Computed values

At the r²SCAN+rVV10 level, Cmcm ScSi (010) on top of Pmn2_1 Cu3AsS4 (010) (remark: this method failed a lab check: work of separation) shows an ideal work of separation of 2.28 J m⁻².

At the r²SCAN level, the crystalline TiAlN2–HfSiO4 interface, with 2 interfacial O atoms per nm² (remark: a learned potential made the glass; this method failed its lab check) shows a WF_eff of 4.392 eV.

At the r²SCAN+rVV10 level, Au(111) on AlN(10−10) (wurtzite structure) shows an equilibrium interfacial distance d0 of 2.18 Å.

At the r²SCAN+rVV10 level, P21/c Pt5Se4(001) on Fd-3m Si(110) (remark: this method failed a lab check: work of separation) shows an ideal work of separation of 1.87 J m⁻².

At the r²SCAN level, the In2AsP (001)–TaNi2 interface shows an interfacial energy γ of 1.01 J m⁻².

According to r²SCAN+rVV10, P-62m TaN(10-10) on Pnma BaSi2O5(100) (remark: this method failed a lab check: work of separation) has an ideal work of separation of 1.05 J m⁻².

According to r²SCAN+rVV10 with HSE06 band edges, a film of P-6m2 WN (0001) on Fd-3m Ca2Ta2O7 (110) (remark: this method failed a lab check: a barrier's change between two metals on one substrate) has an Ec − EF at the interface of 1.56 eV and an EF − Ev at the interface of 2.15 eV.

At the r²SCAN with HSE06 band edges level, Rh2Sn on InGaP2(110) (remark: this method failed its lab check) shows an Ec − EF at the interface of 0.89 eV and an EF − Ev at the interface of 0.85 eV.

According to HSE06+SOC, Si0.9375Sn0.0625/Si0.40625Ge0.59375 on Si0.5Ge0.5(001) has an Ec(Si0.40625Ge0.59375) - Ec(Si0.9375Sn0.0625) of 0.387 eV, an Ev(Si0.9375Sn0.0625) - Ev(Si0.40625Ge0.59375) of -0.291 eV, a calculated band gap of Si0.9375Sn0.0625 of 0.859 eV and a calculated band gap of Si0.40625Ge0.59375 of 0.955 eV.

At the HSE06+SOC level, the Si0.1875Ge0.8125/Si0.03125Ge0.96875 interface on a (001) Ge substrate shows an Ec(Si0.03125Ge0.96875) - Ec(Si0.1875Ge0.8125) of 0.005 eV, an Ev(Si0.1875Ge0.8125) - Ev(Si0.03125Ge0.96875) of -0.096 eV, a calculated band gap of Si0.1875Ge0.8125 of 0.824 eV and a calculated band gap of Si0.03125Ge0.96875 of 0.733 eV.

At the r²SCAN with HSE06 band edges level, the Si (100)–HfSi interface, with segregated Ga (remark: this method failed its lab check) shows an Ec − EF at the interface of 0.51 eV and an EF − Ev at the interface of 0.60 eV.

At the HSE06 level, P substituting for Ge at the Y3Ge5(0001)/Ge(111) interface (1.2×10¹⁴ cm⁻²) (remark: the Fermi level reaches a band edge; an idealized interface; the same calculation in r2SCAN failed its lab check) shows a Schottky barrier height for electrons, φBn of 0.04 eV and a Schottky barrier height for holes of 0.71 eV.

According to r²SCAN+rVV10, Cr(110) on SiC(11−20) (4H structure) has an equilibrium interfacial distance d0 of 1.75 Å.

At the r²SCAN+rVV10 level, C2/m Pt3Si (10-1) on top of Fm-3m MgS (100) shows a shortest interatomic distance across the interface of 2.21 Å and a potential step due to the interface dipole of 1.20 eV.

According to r²SCAN, the crystalline Mo3TiC4–HfO2 interface (remark: a learned potential made the glass) has a vacuum WF of the gate electrode with the dielectric removed of 3.996 eV and a rigid work of separation of 1.312 J m⁻².

At the r²SCAN+rVV10 level, ZrO2 (001) (baddeleyite type) covered by Sn (100) shows an equilibrium interfacial distance d0 of 2.13 Å.

At the r²SCAN+rVV10 with HSE06 band edges level, Pmn2_1 AgCd2GaS4 (100) on top of P2_1/c Ag2SiS3 (001) shows an Ev(AgCd2GaS4) - Ev(Ag2SiS3) of 0.05 eV and an Ec(AgCd2GaS4) - Ec(Ag2SiS3) of -0.23 eV.

At the r²SCAN+rVV10 with HSE06 band edges level, a film of Fm-3m YSb (100) on R-3m NiBr2 (0001) (remark: this method failed a lab check: a barrier's change between two metals on one substrate) shows an Ec − EF at the interface of 1.04 eV and an EF − Ev at the interface of 2.24 eV.

According to r²SCAN+rVV10, Fddd Sc2S3 (001) on top of P4_2/nmc HfO2 (100) has an ideal work of separation of 1.42 J m⁻², a shortest interatomic distance across the interface of 2.11 Å and a potential step due to the interface dipole of 1.20 eV.

At the r²SCAN+rVV10 level, Pna2_1 LiB3O5 (100) on top of R-3c Ba3W2O9 (01-12) shows an ideal work of separation of 0.64 J m⁻², a shortest interatomic distance across the interface of 1.52 Å and a potential step due to the interface dipole of 1.25 eV.

According to r²SCAN, largely disordered MgZr on amorphous HfO2 with 4.5 O/nm² between them (remark: a learned potential made the glass; this method failed its lab check) has a WF_eff of 3.365 eV.

At the HSE06 level, F-43m BeS (111)B on top of F-43m BAs (111)A, fit 2 (remark: not checked against measurements) shows an Ev(BeS) - Ev(BAs) of -2.93 eV and an Ec(BeS) - Ec(BAs) of -0.61 eV.

According to r²SCAN+rVV10, Re-terminated rhenium diboride-structured ReB2 (0001) covered by In (101) has an ideal work of separation of 2.95 J m⁻², a metal–substrate work of adhesion Wa (not exceeding 2σ_metal) of 1.03 J m⁻², a wetting angle of 0 deg and an equilibrium interfacial distance d0 of 2.39 Å.

According to HSE06, Zn in place of Ga at the interface of Au(001) on GaAs(001) (1.56×10¹⁴ per cm²) (remark: an idealized interface; the same calculation in r2SCAN failed its lab check on Si and Ge) has a Schottky barrier height for electrons, φBn of 0.92 eV and a Schottky barrier height for holes of 0.43 eV.

At the r²SCAN level, Co3Pt on amorphous HfO2 (remark: a learned potential made the glass; this method failed a lab check: effective work function on HfO₂) shows a WF_eff of 4.523 eV.

At the r²SCAN level, the BeTe (110)–ScPt3 interface shows an interfacial energy γ of 0.71 J m⁻².

According to r²SCAN, the 4H-SiC (0001)–Pt3Pb interface has an interfacial energy γ of -0.19 J m⁻².

At the r²SCAN+rVV10 level, I4/mmm WSi2 (001) on top of Pm-3m YPd3 (100) shows an ideal work of separation of 4.27 J m⁻², a shortest interatomic distance across the interface of 2.24 Å and a Φ(WSi2) − Φ(YPd3) of -0.15 eV.

At the r²SCAN+rVV10 with HSE06 band edges level, the Zn (0001)/1L WS2 junction (remark: this method failed a lab check: a barrier's change between two contacts, against spectra) shows an Ec − EF at the interface of 0.624 eV and an EF − Ev at the interface of 1.442 eV.

According to r²SCAN, the 3C-SiC (100)–CoAs interface has an interfacial energy γ of 1.41 J m⁻².

According to r²SCAN with HSE06 band edges, the Ge (111)–Cu2As interface (remark: this method failed its lab check) has an Ec − EF at the interface of 0.46 eV and an EF − Ev at the interface of 0.20 eV.

Measurements on the interface of Ge with CuInSe2 find a conduction band offset of 0.25 eV (in size, amorphous Ge on fractured CuInSe2, staggered gaps, photoemission). At the r²SCAN+rVV10 with HSE06 band edges level, I-42d CuInSe2 (110) on top of Fd-3m Ge (110) (remark: this method missed its lab check) shows an Ec(CuInSe2) - Ec(Ge) of -0.74 eV.